rev-vdW-DF2//r²SCAN+rVV10 gives the etch reaction CoF2(s) + Hhfac(g) → CoF(hfac)(g) + HF(g) of CoF2 bulk phase [P42/mnm] (remark: only r2SCAN+rVV10 has a lab check's verdict) a ΔE_rxn per atom removed (overall reaction) of 1.60 eV.

ωB97M-V//r²SCAN+rVV10 gives the reaction Pb* + 2 F* + 2 Al(CH3)3(g) → Pb vacancy + Pb(CH3)2(g) + 2 AlF(CH3)2(g) at a top Pb atom (originally bonded to 7 F) on β-phase PbF2(111) (1.35 nm^2 surface supercell) (remark: r2SCAN+rVV10 missed its lab check on which materials etch; may include a rearrangement of the surface; the vacancy's form may be peculiar to r2SCAN+rVV10) a ΔE_rxn per atom removed (overall reaction) of 1.58 eV.

ωB97M-V//r²SCAN+rVV10 gives the reaction Sn* + 4 F* + 2 Si(CH3)3(OCH3)(g) → Sn vacancy + SnF2(OCH3)2(g) + 2 SiF(CH3)3(g) at a top Sn atom (originally bonded to 5 O and 1 F) on fluorinated (110) face of rutile-phase SnO2 carrying 9.3 fluorine atoms per square nanometer (1.29 nm^2 surface supercell) (remark: r2SCAN+rVV10 missed its lab check on which materials etch; sensitive to the slab's thickness) a ΔE_rxn per atom removed (overall reaction) of 5.42 eV.

RPBE//r²SCAN+rVV10 predicts that the etch reaction YF3(s) + 2 PMe3(g) → YF3(PMe3)2(g) of YF3 bulk phase [Pnma] (remark: only r2SCAN+rVV10 has a lab check's verdict) has a ΔE_rxn per atom removed (overall reaction) of 1.19 eV.

r²SCAN+rVV10 gives the etch reaction 1/2 La2O3(s) + 3 Hacnac(g) → La(acnac)3(g) + 1.5 H2O(g) (acnac = 4-iminopent-2-en-2-olate) of La2O3 bulk phase [P-3m1] a ΔE_rxn per atom removed (overall reaction) of 0.88 eV.

ωB97M-V//r²SCAN+rVV10 predicts that the reaction Zr* + 4 F* + en(g) → ZrF4(en)(g) (en = ethylenediamine) at the added Zr atom (originally bonded to 6 F) on β-ZrF4(100) + 1 ZrF4 unit (1.54 nm^2 surface supercell) (remark: not checked against measurements) has a ΔE_rxn per atom removed (overall reaction) of 0.14 eV.

ωB97M-V//r²SCAN+rVV10 predicts that the reaction Ga* + 3 F* + 3 C2H6(g) → Ga vacancy + Ga(C2H5)3(g) + 3 HF(g) at a top Ga atom (originally bonded to 6 F) on GaF3(01-12) at its sixfold site (2.01 nm² cell) (remark: r2SCAN+rVV10 missed its lab check on which materials etch) has a ΔE_rxn per atom removed (overall reaction) of 7.39 eV.

r²SCAN+rVV10 predicts that the reaction Cd* + 2 F* + 2 SiBr4(g) → Cd vacancy + CdBr2(g) + 2 SiFBr3(g) at a top Cd atom (originally bonded to 7 F) on CdF2(111) (1.50 nm² cell) (remark: this method missed its lab check on which materials etch) has a ΔE_rxn per atom removed (overall reaction) of 1.53 eV.

ωB97M-V//r²SCAN+rVV10 gives the reaction Sn* + 4 F* + 2 NMe3(g) → Sn vacancy + SnF4(NMe3)2(g) at a top Sn atom (originally bonded to 6 F) on SnF4(001) surface (1.65 nm^2 surface supercell) (remark: not checked against measurements) a ΔE_rxn per atom removed (overall reaction) of 1.37 eV.

RPBE//r²SCAN+rVV10 predicts that the reaction Zn* + 2 F* + 2 CH3COOH(g) → Zn vacancy + Zn(CH3COO)2(g) + 2 HF(g) at a top Zn atom (originally bonded to 5 F) on ZnF2(110) (1.65 nm² cell) (remark: r2SCAN+rVV10 missed its lab check on which materials etch) has a ΔE_rxn per atom removed (overall reaction) of 1.63 eV.

rev-vdW-DF2//r²SCAN+rVV10 gives the reaction Al* + 3 F* + 2 NMe3(g) → Al vacancy + AlF3(NMe3)2(g) at a top Al atom (originally bonded to 3 F and 3 O) on α-Al2O3(0001) slab with a fluorinated surface holding 10.2 F per nm² (reconstructed surface, 1.37 nm² cell) (remark: not checked against measurements; the surface has many rebuilt forms, and lower ones may exist) a ΔE_rxn per atom removed (overall reaction) of 1.27 eV.

rev-vdW-DF2//r²SCAN+rVV10 predicts that the etch reaction AgCl(s) + Hhfac(g) → Ag(hfac)(g) + HCl(g) of AgCl bulk phase [Fm-3m] (remark: only r2SCAN+rVV10 has a lab check's verdict) has a ΔE_rxn per atom removed (overall reaction) of 2.45 eV.